r2SCAN+rVV10 run on KLiOsBr6 (P-31c, #163) finished: electron effective mass m* = 8.40 m0
r2SCAN+rVV10 run on C2H9B3Cl2N4 (P-1, #2) finished: electron effective mass m* = 3.10 m0